DFT results

We ran DD-RSH-CAM on Hᵢ in barium aluminum fluoride (Ba₃Al₂F₁₂) [Pnnm, #58] and found that its (1-/1+) CTL above the VBM is 9.00 eV and its (1-/1+) CTL below the CBM is 4.00 eV.
We ran r²SCAN with HSE06 band edges on Rh vacancy in Sr6YRh(BO3)6 [R-3] (remark: further charges may be stable) and found that its (2-/1+) CTL above the VBM is 0.53 eV, its (2-/1+) CTL below the CBM is 3.86 eV, its (3-/2-) CTL above the VBM is 1.42 eV and its (3-/2-) CTL below the CBM is 2.97 eV.
We ran DD-RSH-CAM on V(P) in magnesium tetraphosphide (MgP₄) [P2₁/c, #14] (site 4e at 0.4 0.61 0.1) and found that its (0/1+) CTL above the VBM is 0.70 eV, its donor ionization energy (0/1+) is 0.54 eV, its acceptor ionization energy (1-/0) is 0.85 eV and its (1-/0) CTL below the CBM is 0.39 eV.
When Cs on Ac's site in Cs2Ac2ZrSe6 [C2/m] is calculated with HSE, the (0/2+) CTL above the VBM is 0.58 eV, the (0/2+) CTL below the CBM is 2.10 eV, the (2-/0) CTL above the VBM is 1.13 eV and the (2-/0) CTL below the CBM is 1.55 eV.